DFT results

Formula	Symmetry	System	Method	Remark	Formation energy per atom [eV atom⁻¹]
ordered ZrSe1.5Te0.5	C2/m, No. 12	free-standing 2D crystal, 1 layer	MS-B86bl	doubtful: it includes the strain energy of another functional's geometry	-1.26
Ta4W2Mo3	P-3m1, No. 164	-	PET-OMat-S (machine-learned potential)	-	-0.14
CaSn2S5	P-1, No. 2	-	r²SCAN+SOC	doubtful: it includes the strain energy of another functional's geometry	-0.92
Zr2ScRhCu2Al3	Amm2	-	DFT (r2SCAN)	-	-0.64